amorphous HfO2 with 6.7 OH per nm², reaction Hf(NMe2)4 → HfC8H24N4(H)* (in which the surface's O-H bond parts, with what it took from the surface in brackets; Hf(NMe2)4 = tetrakis(dimethylamido)hafnium) at a full inhibitor layer of HCOOH (bound by HCOOH + OH* → CHO2* + H2O; 6.7 per nm²), less one molecule per cell,, 1.19 nm² cell, gas at 10 Pa / transition-state theory on HSE06-D3(BJ)//r2SCAN+rVV10 (remark: not checked against measurements; an unconfirmed saddle; one patch of a glass that a learned potential made; with estimated vibrations) / log10 of the forward rate constant from the adsorbed state (s⁻¹) at 250 °C: 3.2